r²SCAN+rVV10 gives wurtzite ZnO with 25% Be on the cation sublattice ((0001) film at -3% biaxial strain, one quasi-random Zn36Be12O48 cell) a mean Bader charge of Zn of 1.28 e, a mean Bader charge of Be of 1.76 e and a mean Bader charge of O of -1.40 e.

r²SCAN-D4//ωB97X-D3(BJ) gives the gas-phase electron-impact dissociative ionization SnCl(OH)₂ + e⁻ → Cl⁺ + Sn(OH)₂ + 2e⁻ (remark: not checked against measurements) a thermochemical threshold energy at 0 K of 15.05 eV.

DD-PBE0 gives nitrogen substituting for oxygen in amorphous InGaZnO₄ with a low density of 4.75 g/cm³ (remark: a learned potential made the glass; not checked against measurements, and a related check on crystals missed; the sites that gave a value needn't be typical) a standard deviation over sites of the reaction energy of filling the O vacancy (from ½N2, charge +2 when empty and -1 when filled, Fermi level at the conduction band minimum) of 0.60 eV.

DFT-r2SCAN gives body-centered cubic Mo(111) with one adsorbed C atom in each surface cell (155 Å² surface cell) a mean Mo-C bond length between added atoms and the substrate of 2.09 Å.

RPBE//r²SCAN+rVV10 predicts that the reaction EtOH → C2H5O* + H* (by C-H scission; EtOH = ethanol) on clean (111) surface of platinum (1.07 nm² cell) (remark: r2SCAN+rVV10 missed its lab check on barriers; its electronic state is in doubt) has an activation barrier (from the adsorbed state) of 0.61 eV and a transition-state energy (relative to the separated reactants) of 0.78 eV.

DFT-r2SCAN gives the Sn-Si pair (SnHf–SiHf) in baddeleyite-type hafnium dioxide (charge -2, atom: Si with 4 O at 1.63 to 1.71 Å, part of the defect) a Bader charge of Si (ground state) of 3.16 e.

transition-state theory with Eckart tunneling on r²SCAN-D4//ωB97X-D3(BJ) gives the oxidative addition reaction Ir(CH₂CHCH₂)(CO)₃ + NH₃ → IrH(CH₂CHCH₂)(NH₂)(CO)₃ in the gas phase (remark: the same calculation in ωB97M-V missed its lab check on rates; may be far slower at low pressure) a log10 of the rate constant in cm³ molecule⁻¹ s⁻¹ (100 °C, high-pressure limit) of -36.9, a log10 of the rate constant in cm³ molecule⁻¹ s⁻¹ (200 °C, high-pressure limit) of -31.9, a log10 of the rate constant in cm³ molecule⁻¹ s⁻¹ (300 °C, high-pressure limit) of -28.6 and a log10 of the rate constant in cm³ molecule⁻¹ s⁻¹ (400 °C, high-pressure limit) of -26.2.

DFT-r2SCAN gives rhodium silicide (RhSi) (P2₁3) (remark: not checked against measurements) a bulk ballistic conductance per area at 300 K (along [100]) of 0.0956 ×10¹⁵ S/m².